reaction Ta(N(CH3)2)5* + H* → Ta(N(CH3)2)4* + HN(CH3)2* on Al-terminated Al3Ta(110) by r²SCAN+rVV10//rev-vdW-DF2 (remark: this method puts whole depositions too far uphill) -> reaction energy relative to isolated adsorbed species, without coadsorbate interactions -2.12 eV
4H-SiC, N at an interstitial site, lowest-energy configuration for each charge state by HSE06 (remark: not checked against measurements) -> ΔEf (q = 0) at a hydrostatic volume change ΔV/V0 = -1.5% 248 meV, ΔEf (q = 0) at a hydrostatic volume change ΔV/V0 = +1.5% -240 meV, formation enthalpy change of the defect in charge state 0 with -2% equibiaxial strain in the (001) plane 640 meV, formation enthalpy change of the defect in charge state 0 with +2% equibiaxial strain in the (001) plane -657 meV, strain-induced shift in formation energy for the lowest-energy defect orientation, uniaxial stress along [100], -1% strain, q = 0 19 meV, strain-induced shift in formation energy for the lowest-energy defect orientation, uniaxial stress along [100], +1% strain, q = 0 -188 meV
clean (111) surface of copper, reaction Hf(NEtMe)4 → C12H31HfN4* + H* (by C-H scission; Hf(NEtMe)4 = tetrakis(ethylmethylamido)hafnium) at a full inhibitor layer of acetylacetone (enol) (bound by Hacac → C5H7O2* + ½ H2; 2.7 per nm²), less one molecule per cell,, surface cell area 1.48 nm², p = 10 Pa by transition-state theory on r²SCAN+rVV10 (remark: not checked against measurements; a product has no bond to the surface, and might desorb; assumes that the H is carried off; from a constrained structure, not a true saddle; the inhibitors move aside, over an unknown barrier; with estimated vibrations) -> log10(net TOF / s⁻¹) at 150 °C, without competing reactions -2.6, log10(net TOF / s⁻¹) at 250 °C, without competing reactions -2.9, log10(net TOF / s⁻¹) at 350 °C, without competing reactions -3.1
gaseous AsH2(NEtMe), name: (ethylmethylamino)arsine by binary-encounter-Bethe (BEB) theory on Hartree-Fock orbitals with an ωB97M-V threshold (remark: not checked against measurements) -> total ionization cross section at an incident electron energy of 70 eV 15.0 Å², total ionization cross section at an incident electron energy of 100 eV 14.4 Å², total ionization cross section at an incident electron energy of 200 eV 11.2 Å², total ionization cross section at an incident electron energy of 500 eV 6.50 Å², total ionization cross section at an incident electron energy of 1000 eV 3.91 Å²
a-Al2O3 slab with 7.2 surface OH per nm², reaction PCl3 → PCl2(HO)* + Cl* (in which its P-Cl bond parts, with what it took from the surface in brackets), surface cell area 1.11 nm², p = 10 Pa by transition-state theory on HSE06-D3(BJ)//r²SCAN+rVV10 (remark: r2SCAN+rVV10 missed its lab check on sticking probabilities; includes a surface proton's move; no saddle was found; one patch of a glass that a learned potential made; the slab has a lower form) -> log10(forward TOF / s⁻¹) at 250 °C, without the back reaction 4.3
the reaction Ru(PhEt)(chd)* + O* → Ru(cyclo[C(CHCH3)CHCHCHCHCH])(chd)* + OH* on Ru(0001) precovered with 7.5 O per nm², 1.59 nm² cell, PhEt: ethylbenzene, chd: 1,3-cyclohexadiene by RPBE//rev-vdW-DF2 (remark: the clean surface's cell may differ in width) -> transition-state destabilization relative to the clean surface, both energies referenced to the gas (positive = less stable) 0.23 eV
gas-phase reaction Ni(CH2CHCH2)2 → Ni(CH2CHCH2) + CH2CHCH2 by ωB97M-V//PBE0-D3(BJ) in PySCF (remark: not checked against measurements; unsure, as CCSD(T) disagrees) -> heat of reaction, ΔH, at 298 K 307.0 kJ/mol
single interstitial Mo atom in a-Nb2O5, defect charge +6, ensemble average over cells by PBEsol on r²SCAN geometries (remark: not checked against measurements; a learned potential made the glass; a saddle is unconfirmed; a lower path may be missing) -> diffusion barrier for 10 Å of travel starting at the global-minimum site 3.99 eV
surface reaction CH2CH(ads) + O(ads) → C2H2(ads) + OH(ads) on Mo(110) by optB88-vdW//rev-vdW-DF2 (remark: not checked against measurements) -> reaction energy relative to isolated adsorbed species, without coadsorbate interactions 0.01 eV
elementary step CHOH* + * → CH* + OH* on Si-terminated TiSi2(111) in the C54 phase by rev-vdW-DF2 -> C-O bond length in the transition state (breaking bond) 1.87 Å, magnitude of the TS imaginary frequency with the slab atoms held fixed 368 cm^-1, q_ads(TS), net Bader charge -1.58 e, ZPVE correction to the forward barrier height -0.07 eV
amorphous oxide of In and Ga in the atomic ratio 1:5, Ga atom (neighbours O at 1.88, 1.93, 1.93, 1.97 and 2.10 Å; nearest metal In at 3.11 Å; 7.08 Å from the defect) at an O vacancy holding one H (charge 0; as H on metal; the missing O was bonded to 3 Ga; nearest metals Ga at 1.8 Å, Ga at 1.8 Å, Ga at 2.4 Å, Ga at 3.4 Å and Ga at 3.5 Å) by r2SCAN (remark: not checked against measurements; a learned potential made the glass; this method's Ga and In couplings were 30 to 70% too small in two measured radicals; the isotropic part lacks core polarization; this form is never the stable one in HSE06) -> A_iso(⁶⁹Ga) 32.1 MHz, gallium-69 principal hyperfine value of least magnitude 30.4 MHz, intermediate-magnitude principal value of the ⁶⁹Ga hyperfine tensor 30.7 MHz, largest-magnitude ⁶⁹Ga A-tensor principal component 35.1 MHz
a-InGaZnO4 (cooling rate 3 K/ps), O atom (neighbours Ga at 1.82 Å (which has 4 O), Zn at 1.98 Å (5 O), Zn at 2.03 Å (4 O), In at 2.24 Å (6 O); 2.3 Å from the defect) at an O vacancy (charge +2; the missing O was bonded to 2 Ga and 2 Zn; nearest metals Ga at 2.1 Å, Zn at 2.2 Å, Zn at 2.3 Å, Ga at 2.3 Å and In at 3.4 Å) by HSE06 on r²SCAN geometries (remark: such values missed their lab check; a learned potential made the glass; the sign means little, as η is near 1) -> C_Q (e²qQ/h) of ¹⁷O -2.70 MHz, electric-field-gradient (EFG) asymmetry η 0.92